{"compound": "ZnBeSe2", "space_group": "Pmc21, orthorhombic", "system": "carriers: holes", "method": "PBEsol, with HSE06's band energies", "hole mobility along the highest-mobility axis (full matrix elements) [cm² V⁻¹ s⁻¹]": 190, "weighted hole mobility μ(m*_DOS/me)^(3/2) [cm² V⁻¹ s⁻¹]": 50, "hole momentum relaxation time [fs]": 36, "magnitude of the Seebeck coefficient at a hole concentration of 10¹⁸ cm⁻³ in that model [uV/K]": 390, "relative contribution of acoustic modes to the resistivity of holes, to the nearest 5% [%]": 5, "valence-band DOS mass m*_DOS based on HSE06 band energies [m0]": 0.60}